First-principles data

Task: estimate the RPBE//rev-vdW-DF2 result for splitting of chemisorbed CH3CHCH2 into adsorbed CH3CHCH and a hydrogen adatom on Al-terminated θ-CuAl2(001).
Answer: forward barrier Ea,fwd, referenced to the adsorbed reactant 1.50 eV and ETS relative to the gas-phase reactant 1.05 eV

Task: estimate the HSE06 result for interstitial O near the interface of amorphous Al2O3 on amorphous InGa3Zn2O8 (1.6 Å into the amorphous InGa3Zn2O8 from interface 2, bonded to 1 O at charge +2, bonded to 2 Ga + 1 Zn at charge -2) (remark: one site in one model; this method missed its lab check).
Answer: isotropic O-17 hyperfine coupling constant of the atom with the largest spin density, charge state +2 -39.5 MHz

Q: What does ωB97X-D3(BJ) give for gaseous IrH(CO)4 (name: tetracarbonylhydridoiridium)?
A: The d(Ir–H) is 1.618 Å, the shortest center-to-ligand Ir-C distance is 1.945 Å, the maximum Ir–C distance (central atom to ligand) is 1.972 Å, the smallest ∠(C–Ir–C) is 96 deg, the maximum C–Ir–C valence angle is 119 deg and the smallest C–Ir–H valence angle is 84 deg.

Q: What does HSE06 on r²SCAN geometries give for C on Si's site at the Lomer edge dislocation in Si (Fd-3m) (Burgers vector 1/2⟨110⟩, line along ⟨110⟩, glide plane (001), core structure: 5/7 ring, one defect per 15.4 Å of line) (remark: the same calculation in r2SCAN missed its lab check; the crystal between the cell's cores is strongly sheared)?
A: The binding energy to the dislocation (positive = attractive) at a Fermi level 0.23 eV above the VBM is 1.90 eV and the binding energy to the dislocation (positive = attractive) at a Fermi level 0.93 eV above the VBM is 1.90 eV.

Task: estimate the ωB97M-V//PBE0-D3(BJ) result for the gas-phase reaction In(iPr-fmd)3 + HF → InF(iPr-fmd)2 + HiPr-fmd (iPr-fmd: N,N'-diisopropylformamidinato) (remark: not checked against measurements).
Answer: 298 K reaction enthalpy 9.5 kJ mol⁻¹, free energy change ΔG for the reaction at 298 K, 1 bar -19 kJ mol⁻¹, free energy change ΔG for the reaction at 500 K, 1 bar -39 kJ mol⁻¹ and free energy change ΔG for the reaction at 700 K, 1 bar -59 kJ mol⁻¹

Q: What does PBEsol ΔSCF on r²SCAN+rVV10 geometries give for a C atom (bonded to 3 H and O) of intact adsorbed SiMe3(OMe) on amorphous HfO2 surface at a coverage of 6.7 OH per nm² (coverage 0.84 per nm²) (remark: not checked against measurements; one small patch, and a learned potential made the glass)?
A: The core-level C 1s binding-energy shift (relative to C bonded to 3 H and O in gaseous SiMe3(OMe)) is -1.07 eV.

Q: What does transition-state theory on rev-vdW-DF2//r²SCAN+rVV10 give for the reaction Mo(NtBu)2(NMe2)2 → Mo(NtBu)(NMe2)2* + NtBu* (Mo(NtBu)2(NMe2)2 = bis(tert-butylimido)bis(dimethylamido)molybdenum) at a full inhibitor layer of pyridine (bound by pyridine → C5H4N* + ½ H2; 4.7 per nm²), less one molecule per cell, on bare W(110) slab (1.48 nm² cell, gas at 10 Pa) (remark: not checked against measurements; from a constrained structure, not a true saddle; the inhibitors move aside, over an unknown barrier; with estimated vibrations)?
A: The log10 of the first-order rate constant for reaction of the adsorbed species, in s⁻¹, at 250 °C is -40.5.

Task: estimate the PBEsol ΔSCF on r²SCAN+rVV10 geometries result for a surface O atom (bonded to H and Si, and to Ti of the adsorbate; level with the adsorbate-free surface's top heavy atom) beside intact adsorbed TiI4 on OH-terminated α-cristobalite SiO2(101) bearing 4.9 single Si–OH groups per square nanometer (coverage 0.61 per nm²) (remark: its lab check passed, but had no case like this).
Answer: oxygen 1s ionisation energy referred to the adsorbate-free surface's vacuum level after calibration against a single measured line 538.71 eV and O 1s core-level shift with respect to the substrate line 0.77 eV

Task: estimate the optB88-vdW//rev-vdW-DF2 result for Ru(PF2)2(PF3)2* → Ru(PF2)2(PF3)* + PF3* on Ru(0001) (remark: this method puts whole depositions too far uphill; a ligand is bound by another atom than usual).
Answer: ΔE_rxn (species adsorbed separately) -0.28 eV

Q: What does r²SCAN+rVV10 give for Ni_2 cluster adsorbed on a freestanding MoS2 monolayer with a top-side S vacancy concentration of 1/16 (lowest form found, unreacted with the surface) (remark: this method missed its lab check; each separated part has a vacancy of its own)?
A: The cluster binding energy per atom vs. separated adatoms on the surface (positive = bound) is -0.53 eV and the detachment energy of one atom to an isolated adatom is -1.06 eV.

Q: What does RPBE ΔSCF on r²SCAN+rVV10 geometries give for a C atom (bonded to 3 C and Ru; one of 2 alike) of intact adsorbed Ru(EtCp)2 on Ir(111) (clean surface) (coverage 0.98 per nm²) (remark: its lab check passed, but had no case like this; partly dissociated, with a bond stretched by over 18%; at best metastable, as a reacted form is lower; the hole is probably overscreened in this small cell; a charge-transfer final state, so the main line may lie higher)?
A: The C 1s XPS peak position on a Fermi-referenced binding-energy scale calibrated with one measured line is 285.34 eV.

Q: What does r²SCAN+rVV10 give for a shorted capacitor of polar (Pca21) Hf0.5Zr0.5O2 (001) between VO2-ended SrVO3(001) electrodes (8 cation planes thick, ordered alloy, cubic perovskite SrVO3 strained to fit the film, abrupt single-domain model, polarization counted from cubic fluorite, planes counted from the interface that the polarization points away from) (remark: not checked against measurements; the electrode is strained by up to 6.8%; an electrode reconstructed)?
A: The average Bader charge of the cations in cation plane 7 is 2.68 e and the average Bader charge of the cations in cation plane 8 is 2.65 e.

Task: estimate the rev-vdW-DF2 with HSE06 band edges result for substitutional antimony on the magnesium site in magnesia (MgO) (Fm-3m, no. 225) (with the pure elements as reservoirs) (remark: not checked against measurements).
Answer: E_form (EF at midgap) 6.58 eV and favored charge state for the Fermi level at the gap center 1 e

Q: What does r²SCAN on HSE06 geometries give for substitutional aluminum on the gallium site neighboring an oxygen self-interstitial in monoclinic gallia (charge -1, spin 1/2, on the Ga site with 6 O at a mean 2.00 Å, about C1 symmetry, nucleus: Ga with 6 O at 1.93 to 2.15 Å, 2.54 Å from the atom with the most spin) (remark: this charge is never the stable one; the isotropic part lacks core polarization; in a test radical the isotropic part was over 25% off the all-electron value)?
A: The Fermi contact term for ⁶⁹Ga is -28.7 MHz and the b(⁶⁹Ga) (axial hf term, A∥ = a + 2b) is -0.81 MHz.

Q: What does r²SCAN+rVV10 give for a surface Cu atom (bonded to 9 Cu, and to O of the adsorbate; 0.1 Å above the adsorbate-free surface's top heavy atom) beside intact adsorbed HCOOH on Cu(111) (clean surface) (coverage 1.14 per nm²)?
A: The d_min(Cu–Cu) is 2.53 Å, the largest bonded Cu–Cu distance is 2.58 Å and the Cu–O bond length to the adsorbate is 2.10 Å.

Q: What does RPBE give for CaF2 (Fm-3m) (fluorite-type structure, in tension along [110], other stresses relaxed)?
A: The tensile stress (true) at 1% extension is 0.69 GPa, the tensile stress (true) at 2.5% extension is 1.65 GPa, the tensile stress (true) at 5% extension is 3.07 GPa, the tensile stress (true) at 7.5% extension is 4.25 GPa and the tensile stress (true) at 10% extension is 5.24 GPa.

Q: What does r²SCAN on r²SCAN+rVV10 geometries give for a surface Co atom (bonded to 7 Si, and to Cl of the adsorbate; 0.5 Å below the adsorbate-free surface's top heavy atom) beside reacted SiHCl3 (split into Cl2Si (on Co and Si), H (on Si) and Cl (on Co and Si)) on bare CoSi2(111), ending in a Si-Co-Si trilayer (coverage 0.91 per nm²) (remark: other products may be lower)?
A: The Co Bader charge (ground state) is -0.80 e and the q_Bader(Co) with the core hole (hole charge included) is -0.55 e.

Task: estimate the B3LYP-D4/C-PCM result for the intermediate in the aqueous cleavage of the Si-O bond of Si(CH3)2(CH2OC(O)(C(CH3)(=CH2)))-OCH3 by OH⁻ (3 further explicit waters, etchant at 1 mol/L, associative path; at this point: adduct).
Answer: length of the Si–O bond to the leaving group 1.835 Å

Q: What does r²SCAN+rVV10 give for an F atom (bonded to Si of the surface) of reacted F2 (split into F (on N) and F (on Si)) on β-Si3N4(0001) with 6.0 F and 6.0 NH per nm² (coverage 0.67 per nm²) (remark: other products may be lower)?
A: The fluorine–silicon bond distance to the surface is 1.59 Å and the height relative to the topmost heavy atom of the surface before adsorption is 1.1 Å.

Q: What does rev-vdW-DF2 give for H atom transfer from adsorbed Ta(CH3)3Cl2 to the Si-terminated TaSi2(10-12) surface, leaving Ta(CH2)(CH3)2Cl2* (remark: the barrier may be too low, as DFT didn't follow the whole path)?
A: The d(C–H) at the transition state for the bond being cleaved is 1.70 Å, the magnitude of the imaginary frequency at the transition state in the rigid-slab approximation is 664 1/cm, the Q_ads^TS (Bader, net) is -1.45 e and the ZPE(TS) − ZPE(reactant state) is -0.15 eV.

Q: What does r²SCAN ΔSCF give for an In atom (with a share of the trapped electrons; neighbours O at 2.04, 2.15, 2.19 and 2.53 Å; nearest metal Ga at 2.67 Å; 2.87 Å from the defect) at an O vacancy holding one H (charge -1; as H on metal; the missing O was bonded to 3 In and 1 Ga; nearest metals Ga at 1.7 Å, In at 2.4 Å, In at 2.6 Å, In at 2.9 Å and In at 3.4 Å) in amorphous In-Ga-Zn oxide (In:Ga:Zn = 3:1:1) (remark: not checked against measurements; a learned potential made the glass; it may ionize in a larger cell; metals trap two of the electrons, and in HSE06 such forms are almost never as stable as charge +1; includes a lasting rearrangement of the glass; without the cell's charged background, about 0.2 eV higher per unit of positive charge)?
A: The core-electron binding energy shift ΔCEBE of In 3d from the In mean in the defect-free film is -0.52 eV.

Q: What does r²SCAN+rVV10 give for AlMe3 adsorbed on the bare molybdenum (110) surface (coverage 0.89 per nm², intact) (remark: this method missed its lab check; at best metastable, as a reacted form is lower in r2SCAN+rVV10)?
A: The energy of adsorption from one-half of an isolated hexamethyldialuminum molecule is -1.59 eV.

Task: estimate the r²SCAN+rVV10//rev-vdW-DF2 result for SiHI3(ads) → SiI3(ads) + H(ads) on NiSi(111) with mixed Ni/Si termination (remark: not checked against measurements).
Answer: ΔE_rxn (species adsorbed separately) -1.69 eV

Q: What does HSE06 give for Ce-alloyed polar Pca2₁ ZrO2 with Ce on 25% of cation sites (stress-free, one quasi-random Zr24Ce8O64 cell, single domain, axis 1 the long one and 3 along the polarization as counted from fluorite) (remark: not checked against measurements; the polar phase is strongly distorted)?
A: The 31 component of the piezoelectric stress tensor e is -0.63 C/m², the 32 component of the piezoelectric stress tensor e is -1.04 C/m², the 15 component of the piezoelectric stress tensor e is -0.11 C/m² and the 24 component of the piezoelectric stress tensor e is 0.74 C/m².